- rhombohedral Ga₂TeSe [R3m, rhombohedral], sheet, 1L: revPBE+D3(BJ) mean electron mass 0.16 electron masses
- rhombohedral In₂TeSe [R3m, rhombohedral], sheet, 1L: PBE+D4 mean electron mass 0.17 electron masses